Task: estimate the WC result for Fe3NiP2 (Pmn21).
Answer: D(E) averaged from about 0.4 eV below to about 0.4 eV above EF 0.656 states/eV per atom, spin polarization P close to the Fermi level -44.66 % and largest local magnetic moment (spin contribution) 1.696 Bohr magnetons

Task: estimate the PBE result for a (001) film of NiGe (about 12 Å thick).
Answer: E_vac − EF 4.43 eV